{"compound": "CoMoP2", "space_group": "P63/mmc", "system": "neutral Mo-on-P antisite, calculated in a cell of 32 atoms", "method": "DFT-r2SCAN", "density of states within about 0.4 eV of the Fermi level [states/eV per atom]": 0.365}
{"compound": "Ag5Cu", "space_group": "Amm2", "method": "DFT-r2SCAN", "density of states within about 0.4 eV of the Fermi level [states/eV per atom]": 0.268}
{"compound": "La4P3F", "space_group": "Cmmm", "method": "r²SCAN+SOC", "density of states within about 0.4 eV of the Fermi level [states/eV per atom]": 0.404}
{"compound": "SrYIr4", "space_group": "F-43m", "method": "PBEsol+SOC", "density of states within about 0.4 eV of the Fermi level [states/eV per atom]": 0.824}
{"compound": "barium iron tantalate", "space_group": "P4/mmm", "method": "HSE12s", "remark": "not the ground state", "density of states within about 0.4 eV of the Fermi level [states/eV per atom]": 0.000, "largest spin moment on one atom [μB]": 4.292}
{"compound": "BaLa3Ag4", "space_group": "P4/mmm", "method": "DFT-PBEsol", "density of states within about 0.4 eV of the Fermi level [states/eV per atom]": 0.992}
{"compound": "TiIrCoAl", "space_group": "P4mm", "system": "Ni substituting for Ir, 1 out of 8", "method": "DFT-PBEsol", "density of states within about 0.4 eV of the Fermi level [states/eV per atom]": 0.719}
{"compound": "Mg2TiPd9", "space_group": "P4/mmm", "system": "neutral Ti-on-Pd antisite (site 1 of 4), calculated in a cell of 48 atoms", "method": "TM", "density of states within about 0.4 eV of the Fermi level [states/eV per atom]": 0.744}
{"compound": "VNbO4", "space_group": "C2/c", "method": "DFT-PBEsol", "density of states within about 0.4 eV of the Fermi level [states/eV per atom]": 0.482, "spin polarisation near the Fermi level [%]": 66.68, "largest spin moment on one atom [μB]": 1.302}
{"compound": "α-TiAu", "system": "Sc substituting for Au, 1 out of 16", "method": "DFT-r2SCAN", "density of states within about 0.4 eV of the Fermi level [states/eV per atom]": 0.673}
{"compound": "Mg14NiSn", "space_group": "Amm2", "method": "HISS", "density of states within about 0.4 eV of the Fermi level [states/eV per atom]": 0.315}
{"compound": "SrIr2B2", "space_group": "Fddd", "system": "Ga substituting for B, 1 out of 12", "method": "r²SCAN+SOC", "density of states within about 0.4 eV of the Fermi level [states/eV per atom]": 0.190}
{"compound": "titanium monosilicide", "space_group": "Cmmm", "system": "Zr substituting for Ti, 1 out of 16", "method": "DFT-r2SCAN", "density of states within about 0.4 eV of the Fermi level [states/eV per atom]": 0.550}
{"compound": "titanium monoselenide", "space_group": "P-6m2", "system": "Te substituting for Se, 1 out of 18", "method": "DFT-PBEsol", "density of states within about 0.4 eV of the Fermi level [states/eV per atom]": 0.370}
{"compound": "niobium monosulfide", "space_group": "P3m1", "system": "Cu substituting for Nb, 1 out of 18", "method": "vdW-DF-cx", "density of states within about 0.4 eV of the Fermi level [states/eV per atom]": 0.561}
{"compound": "Ga7AlN6As2", "space_group": "P3m1", "system": "Si substituting for Ga (site 4 of 7), 1 in 21", "method": "DFT-PBEsol", "density of states within about 0.4 eV of the Fermi level [states/eV per atom]": 0.153}